* V atom in place of Mo in an isolated MoS2 monolayer (2H polytype) with both in-plane lattice constants expanded by 4%: rev-vdW-DF2 (remark: depends on the cell's size; such values missed their lab check) (+1/0) level relative to the valence band maximum -0.25 eV, (+1/0) level's depth below the conduction band minimum 1.16 eV, ε(+1/0) vs. vacuum -6.19 eV
* the gas-phase reaction InMe2I → InMe2 + I: ωB97M-V//PBE0-D3(BJ) (remark: not checked against measurements) enthalpy of bond dissociation at 298 K 299.7 kJ/mol, ΔG (298 K, 1 bar) 260 kJ/mol, ΔG (500 K, 1 bar) 232 kJ/mol, ΔG (700 K, 1 bar) 204 kJ/mol
* the gas-phase ion-pair formation e⁻ + SiEt(OMe)2 → Si(OMe)2⁺ + C2H5⁻ + e⁻: PBE0-D3(BJ)//ωB97X-D3(BJ) (remark: not checked against measurements) thermodynamic threshold energy at 0 K 10.43 eV
* Si32C16O48H32 supercell representing OSG (SiCOH) with one CH2 bridge per three oxygen bridges, reaction Si-O + HF → Si-F + H-O of one molecule with one Si-O bond, at one 1.62 Å bond picked for a low transition state, with the attacked Si bonded to 3 O and 1 C, and the leaving O to 2 Si at an angle of 127° to the bond: r2SCAN+rVV10 (remark: not checked against measurements; the glass is a bond-switching model) ΔE(free molecule + empty glass → pre-reaction complex) -0.59 eV
* NbSi2 [P6222], vacancies created by randomly removing Nb atoms, 3.2 per 100 lattice sites, or 10% of the Nb sites: DFT-PBEsol d_min(Nb–Nb) 3.17 Å, minimum Nb–Si nearest-neighbor distance 2.56 Å, d_min(Si–Si) 2.45 Å
* [Hf(OH)4(H2O)2](aq) + CH4N2O(aq) = [Hf(CH4N2O)(OH)4(H2O)](aq) + H2O, ligand, in any protonation state: urea: DLPNO-CCSD(T)/CBS//B3LYP-D4 plus ωB97M-V/SMD solvation with no outer waters (remark: not checked against measurements, and ωB97M-V/SMD's mean absolute error on binding constants is 8.1 log units) decadic logarithm of Keq at 25 °C 1.5
* β-Si3N4(0001) with 6.0 OH and 6.0 NH per nm², carrying the product of O-H* + Ru(EtCp)2 → O-Ru(EtCp)* + EtCpH, reaction Ru(EtCp)* + H2 → RuH(EtCp)* + H* (with that H on an atom that held the fragment), 1.50 nm² cell: rev-vdW-DF2//r2SCAN+rVV10 (remark: not checked against measurements; includes a rearrangement of the surface; the slab has a lower form) ΔE‡ (from the adsorbed state) 1.03 eV
* gas-phase dissociative electron attachment e⁻ + MgCl(OtBu) → Mg(OtBu) + Cl⁻: ωB97M-V//ωB97X-D3(BJ) (remark: not checked against measurements) thermodynamic threshold energy at 0 K 1.29 eV